DFT results

Within harmonic transition-state theory on RPBE//rev-vdW-DF2, the reaction RuO(chd)* → Ru(chd)* + O* on Ru(10-11) (chd: 1,3-cyclohexadiene) (remark: an adsorbate's ring lies on the surface, and has nearly left its metal) is found to have a 300 °C reverse rate constant per site at unit coverages, log10(k/s⁻¹) of 9.3.
the reaction H2O* + F* → HF* + OH* on Rh(100) was studied in harmonic transition-state theory on RPBE//rev-vdW-DF2 (remark: no saddle was found on the path), where its 300 °C reverse rate constant per site at unit coverages, log10(k/s⁻¹) equals 12.9.
CHCHCHCHCCHCH(ads) → CHCHCCHCHCHC(ads) + H(ads) on NiSi(010) (Ni/Si termination, b < a < c) was studied in harmonic transition-state theory on r²SCAN+rVV10//rev-vdW-DF2 (remark: the same calculation in rev-vdW-DF2 missed its lab check on barriers; the surface itself rearranges), where its 300 °C reverse rate constant per site at unit coverages, log10(k/s⁻¹) equals -3.4.
Within harmonic transition-state theory on RPBE//rev-vdW-DF2, the reaction Ir(C2H4)2(acac)* + O* → Ir(CH3C(O)CHC(CH2)O)(C2H4)2* + OH* on Ir(100) (acac: acetylacetonate) (remark: a bond is so stretched that an adsorbate may be little more than its pieces) is found to have a 300 °C reverse rate constant per site at unit coverages, log10(k/s⁻¹) of -4.1.
the reaction MoH2Cp2* → MoH2(cyclo[CCHCHCHCH])(Cp)* + H* on Mo/Si-terminated tetragonal MoSi2(110) was studied in harmonic transition-state theory on RPBE//rev-vdW-DF2 (remark: an adsorbate's ring lies on the surface, and has nearly left its metal), where its 300 °C reverse rate constant per site at unit coverages, log10(k/s⁻¹) equals 2.5.
Within harmonic transition-state theory on r²SCAN+rVV10//rev-vdW-DF2, the reaction Mo(cyclo[CCHCHCHCH])(CO)2(NO)* → Mo(CO)2(NO)* + cyclo[CCHCHCHCH]* on Mo(321) (remark: the same calculation in rev-vdW-DF2 missed its lab check on barriers) is found to have a 300 °C reverse rate constant per site at unit coverages, log10(k/s⁻¹) of -4.4.